Calculations on the gas-phase dissociative ionization e⁻ + GeCl3(NEtMe) → GeCl3⁺ + NEtMe + 2 e⁻ with PBE0-D3(BJ)//ωB97X-D3(BJ) (remark: not checked against measurements) yield a thermochemical threshold energy at 0 K of 11.42 eV. Calculations on Ni(CO)4 adsorbed on Al/Ni-terminated NiAl(110) precovered with 2.1 C2H5 per nm² (0.94 nm² cell) with r2SCAN+rVV10//rev-vdW-DF2 (remark: the same calculation in rev-vdW-DF2 missed its lab check on clean surfaces; an adsorbed state may be short-lived; it binds differently on the clean surface) yield a change in adsorption energy from the clean surface (positive if weaker) of -1.44 eV. Calculations on interstitial O in amorphous In-Ga oxide (In:Ga = 1:2) (at a site where it rests at charge 0 as a peroxide ion, with O bonded to Ga at 2.01 Å, Ga at 2.10 Å, In at 2.45 Å, and O bonded to Ga at 1.94 Å, In at 2.33 Å) with DD-PBE0 (remark: a learned potential made the glass; not checked against measurements, and a related check on crystals missed; a single hole may be bound too weakly; one site in one model) yield a transition level below conduction band (0/-1) of 1.07 eV, a transition level below conduction band (-1/-2) of 2.13 eV, a transition level above valence band (0/-1) of 2.93 eV and a transition level above valence band (-1/-2) of 1.87 eV. With transition-state theory on optB88-vdW//r2SCAN+rVV10, we obtain for the reaction Zr(NMe2)4 → Zr(NMe2)3* + NMe2* (Zr(NMe2)4 = tetrakis(dimethylamido)zirconium) at a full inhibitor layer of acetic acid (bound by AcOH → C2H3O2* + ½ H2; 7.4 per nm²), less one molecule per cell, on bare W(110) surface (1.48 nm² cell, gas at 10 Pa) (remark: not checked against measurements; a higher saddle may lie on the way; from a constrained structure, not a true saddle; the inhibitors move aside, over an unknown barrier; with estimated vibrations) a log10 of the rate constant of the reaction from the adsorbed state in s⁻¹ (250 °C) of -21.8. Calculations on a w-AlN(0001) capacitor (Ir(110) electrodes, shorted, V = 0) (8 cation planes thick, fcc Ir strained to fit the film, abrupt single-domain model) with LDA on r2SCAN+rVV10 geometries (remark: the same calculation in HSE06 missed its lab check) yield an electron barrier (interface that the polarization points away from) of 2.91 eV, an electron barrier (interface that the polarization points toward) of 2.42 eV, a hole barrier (interface that the polarization points away from) of 1.40 eV and a hole barrier (interface that the polarization points toward) of 1.88 eV. With RPBE//rev-vdW-DF2, we obtain for cyclo[CCH₂CH₂CHCHCH₂CH₂CH]_ads → cyclo[CCH₂CH₂CCHCH₂CH₂CH]_ads + H_ads at the iridium (211) surface an activation barrier from the adsorbed reactant of 0.38 eV. With r2SCAN+rVV10, we obtain for the reaction Si-C + HF → Si-F + H-C of one molecule with one Si-C bond in Si₃₂C₁₆O₄₈H₃₂ model of organosilicate glass (SiCOH) in which one bridge in four is CH₂ (at one 1.86 Å bond picked as typical, with the attacked Si bonded to 2 O and 2 C, and the leaving C to 2 H and 2 Si at angles of 107°, 110° and 115° to the bond) (remark: barely checked against measurements; the glass is a bond-switching model; probably about 0.2 eV too low, to judge by coupled cluster on molecules) a transition-state energy (relative to the free gas and the empty glass) of 1.50 eV and an activation barrier (from the molecule's lowest state beside the bond) of 2.03 eV. Calculations on one impact of a neutral 25 eV Ar atom on NH₂- and NH-containing a-Si₃N₄ in a rearranged atomic configuration (incident along the normal, on a line that passes 1.32 Å from N 3.1 Å below the top and 1.86 Å from N 2.8 Å below the top, slab at 0 K, at the moment of the greatest force on the projectile) with PBEsol on r2SCAN geometries (remark: not checked against measurements; one trajectory, not a mean; a learned potential made the glass) yield a potential energy (relative to the slab at rest and the projectile far away) of 13.10 eV.